DFT results

a stack of amorphous HfO2 on amorphous In3GaZn2O8, interface 1
functional: TASK
remark: one small model of the interface; the same calculation in HSE06 missed its lab check
valence band offset, E_V(a-In3GaZn2O8) − E_V(a-HfO2): 0.59 eV
conduction band offset, E_C(a-HfO2) − E_C(a-In3GaZn2O8): 2.66 eV

reaction TaF(OH)(g) → TaF(g) + OH(g)
functional: CCSD(T)//ωB97X-D3(BJ)
remark: not checked against measurements; a ground state's spin is unsure; spin-contaminated
bond dissociation energy D_0: 5.39 eV

the gas-phase ion-pair formation e⁻ + AlCl(NMe2) → AlCl⁻ + NMe2⁺ + e⁻
functional: CCSD(T)//ωB97X-D3(BJ)
remark: not checked against measurements; a ground state's spin is unsure; the ion is taken intact, though it has a lower isomer
reaction threshold energy from thermochemistry at 0 K: 10.73 eV

baddeleyite (zirconium oxide), Zr interstitial (Zr_{i}), charge -1, spin 1/2, about C1 symmetry, nucleus: Zr with 7 O at 2.14 to 2.31 Å and 1 Zr at 2.67 Å, with the most spin
functional: PBEsol on HSE06 geometries
remark: hardly checked against measurements for such a metal; much of the isotropic part may be the PAW potential's error; the isotropic part is numerically unsure by about 3 MHz; the orbital term is left out, and may be large; the isotropic part lacks core polarization
a_iso(⁹¹Zr): -9.89 MHz

reaction Ru(EtCp)(dmpd)* → Ru(EtCp)* + dmpd* on Ru(0001) precovered with 0.6 (EtCp) per nm², 1.59 nm² cell, dmpd: 2,4-dimethylpentadienyl
functional: optB88-vdW//rev-vdW-DF2
remark: the same calculation in rev-vdW-DF2 missed its lab check on clean surfaces' barriers; any barrier to entering the layer is left out; only an estimate, as no saddle converged
saddle-point energy with respect to the gaseous reactant: -0.48 eV

amorphous indium gallium zinc oxide with an atomic ratio of In:Ga:Zn = 5:1:3, O vacancy (charge +1; the missing O was bonded to 4 In; nearest metals In at 2.0 Å, In at 2.4 Å, In at 2.6 Å, In at 2.6 Å and Zn at 3.3 Å)
functional: r²SCAN
remark: not checked against measurements; a learned potential made the glass; it may ionize in a larger cell
square root of the second central moment of the full EPR spectrum due to In, Ga and H hyperfine interactions: 371.5 mT
residual In, Ga and H hyperfine-induced ESR width without the dominant nucleus (SD of the full spectrum about its centre): 28.5 mT
spin-density participation ratio normalised to a cell of about 170 atoms: 0.049

α-Al2O3 (R-3c), Ca on Al's site, charge -1, no free-carrier scattering, 1e20 defects/cm³
functional: HSE06 (partly with r2SCAN force constants) + T-matrix and Boltzmann transport
remark: the same calculation in r2SCAN missed its lab check on dopants that give free carriers; the defect's scattering is probably a little low
⟨τ_ph-def⁻¹⟩ at 2 THz (IFC perturbation only): 0.50 ns⁻¹
⟨τ_ph-def⁻¹⟩ at 3 THz (IFC perturbation only): 2.8 ns⁻¹
⟨τ_ph-def⁻¹⟩ at 4 THz (IFC perturbation only): 11 ns⁻¹
⟨τ_ph-def⁻¹⟩ at 6 THz (IFC perturbation only): 120 ns⁻¹
⟨τ_ph-def⁻¹⟩ at 8 THz (IFC perturbation only): 120 ns⁻¹
⟨τ_ph-def⁻¹⟩ at 12 THz (IFC perturbation only): 150 ns⁻¹

the reaction Ta(CH3O)2* + H* → Ta(CH3O)* + CH3OH* on Si-terminated TaSi2(10-12)
functional: rev-vdW-DF2
remark: this method missed its lab check; a lower path, on which other bonds change too, may exist
E_act vs. separately adsorbed reactants: 1.72 eV

amorphous indium gallium zinc oxide with an atomic ratio of In:Ga:Zn = 3:1:1, In atom (neighbours O at 2.14, 2.18, 2.24, 2.27 and 2.36 Å; H at 1.80 Å; nearest metal Ga at 3.04 Å; 1.8 Å from the defect) at an O vacancy holding one H (charge -1; as H on metal; the missing O was bonded to 3 In; nearest metals In at 1.8 Å, In at 1.9 Å, In at 2.1 Å, Ga at 3.5 Å and In at 3.7 Å)
functional: r²SCAN
remark: such values missed their lab check, which had only other elements; a learned potential made the glass; it may ionize in a larger cell; metals trap two of the electrons, and in HSE06 such forms are almost never as stable as charge +1
C_Q (e²qQ/h) of ¹¹⁵In: -287 MHz
electric-field-gradient (EFG) asymmetry η: 0.87

zinc-blende Si0.5Ge0.5 (F-43m), germanium–silicon divacancy (VGe–VSi), an ordered alloy, charge -1, spin 1/2, about C1 symmetry, nucleus: Si with 4 Ge at 2.39 to 2.43 Å, 5.88 Å from the atom with the most spin
functional: r2SCAN on HSE06 geometries
remark: the ground state is unsure; sensitive to the k-mesh
local spin population from Voronoi analysis: 0.056 electrons

cubic scandium trialuminide (Pm-3m), Si at the Sc position (SiSc)
functional: PBEsol + defect scattering theory
remark: not checked against measurements
dilute-limit defect resistivity per at.%: 10.6 μΩ cm per at.%

gaseous 2,4-dimethyl-1,3-pentadiene (Hdmpd), C atom (bonded to H and 2 C), free molecule
functional: r2SCAN ΔSCF on r2SCAN+rVV10 geometries
C 1s core-electron binding energy (CEBE) relative to vacuum after calibration to a single measured line: 289.78 eV
ΔE_B(C 1s) relative to C bound to 4 H in CH4(g): -1.06 eV
initial-state contribution to the carbon 1s chemical shift from carbon with 4 bonded hydrogen neighbours in CH4 vapour: 0.32 eV
final-state relaxation contribution to the C 1s chemical shift from carbon bonded to 4 hydrogen atoms in the free CH4 molecule: -1.38 eV

Pca2₁ ZrO2 with 6.25% La on cation sites, compensated by vacancies on 1.56% of O sites, film orientation (001), biaxial strain +2%, alloy model: one Zr30La2O63 SQS, domain state: single, tensor axes: 1 = long axis, 3 = P direction from the fluorite reference
functional: r²SCAN
remark: not checked against measurements
second-order elastic constant C11: 171 GPa
second-order elastic constant C22: 319 GPa
second-order elastic constant C33: 321 GPa
second-order elastic constant C23: 99 GPa
second-order elastic constant C13: 51 GPa
second-order elastic constant C12: 46 GPa

HNEtMe adsorbed on bare cubic TaN(100), distorted, molecularly adsorbed at 0.65 per nm²
functional: vdW-DF2
remark: the same calculation in r2SCAN+rVV10 missed its lab check; the thin slab distorts; the surface is metastable, as it has a lower form
E_ad (negative values indicate attraction to the surface): -1.22 eV

CH3OH* → CH3O* + H* on the Si-terminated (10-11) surface of hexagonal MoSi2
functional: rev-vdW-DF2
O-H separation at the saddle point for the dissociating bond: 1.32 Å
imaginary frequency of the transition state (magnitude, rigid slab): 1226 1/cm
Q_ads^TS (Bader, net): -0.56 e
zero-point vibrational energy correction to the forward reaction barrier: -0.18 eV

gaseous SiHFClBr⁻, doublet, anion of: bromochlorofluorosilane
functional: ωB97X-D3(BJ)
zero-point energy: 0.351 eV
lowest harmonic vibrational wavenumber: 118 1/cm
highest harmonic frequency ω_max: 2158 1/cm

gas-phase ion-pair dissociation e⁻ + BH2(OH2) → BH(OH2)⁺ + H⁻ + e⁻
functional: PBE0-D3(BJ)//ωB97X-D3(BJ)
remark: not checked against measurements; the neutral has a lower form
reaction threshold energy from thermochemistry at 0 K: 9.76 eV

hexagonal YCuSi (P63/mmc), geometry optimized at the r²SCAN level
functional: HSE06 + Boltzmann transport with a constant mean free path
remark: the same calculation in r2SCAN missed its lab check; the mean Hall coefficient's sign depends on the scattering that is assumed
ordinary R_H (B ∥ a, B → 0, 295 K): -4.70 ×10⁻¹⁰ m³/C
ordinary weak-field Hall coefficient at 295 K with the field along the c axis (negative for electron-like carriers): -9.65 ×10⁻¹⁰ m³/C
direction-averaged ordinary low-field Hall coefficient R_H at 295 K (negative for electrons): -6.35 ×10⁻¹⁰ m³/C

supported Ag_4 cluster on bare GaN(10-10), most stable cluster geometry obtained, surface reaction not included
functional: HSE06+D3(BJ)//r2SCAN+rVV10
remark: the same calculation in r2SCAN+rVV10 missed its lab check
−E_form per atom of the adsorbed cluster, relative to isolated adatoms (positive = stable): 0.66 eV
cohesive energy per atom of the adsorbed cluster, including its bonding to the surface, vs. free atoms (positive = bound): 2.18 eV
ΔE of fission into supported clusters of size 2 and 2: 0.52 eV

substitutional F on the O site in amorphous In-Ga-O (In:Ga = 1:5), at an O site with original Ga–O bond lengths of 1.85, 1.87 and 1.95 Å, E_F at the CBM, referenced to ½F2 and ½O2
functional: HSE
remark: a learned potential made the glass; not checked against measurements; one site in one model; may include the glass's own relaxation
formation energy in charge state +1: -0.26 eV

gas-phase reaction ZnHPh → ZnH + Ph
functional: CCSD(T)//PBE0-D3(BJ)
remark: not checked against measurements
bond dissociation enthalpy, ΔH_298: 362.5 kJ mol⁻¹

splitting of CH3C(C)CH* into CH3CC* and CH* on the Mo5Si3(110) surface with silicon as the outermost layer
functional: RPBE//rev-vdW-DF2
forward barrier E_a,fwd, referenced to the adsorbed reactant: 0.82 eV

sinoite (disilicon dinitride oxide), Si vacancy (VSi), charge -1, spin 1/2, about C1 symmetry, nucleus: Si with 1 O at 1.63 Å and 3 N at 1.71 to 1.74 Å, 1.71 Å from the atom with the most spin, the lower in isotropic coupling's size of 2 such
functional: PBEsol on HSE06 geometries
remark: this charge is never the stable one
local spin population from Voronoi analysis: 0.008 electrons

the gas-phase dissociation HCOOMe → O2CH + CH3, parent molecule: methyl formate
functional: B2GP-PLYP-D3(BJ)//ωB97X-D3(BJ)
remark: not checked against measurements
bond dissociation energy D_0: 3.88 eV